MS1 predicts that Mg2Be2SeTe3 [R3m] has a hole conductivity effective mass (directional harmonic mean) of 0.478 m0.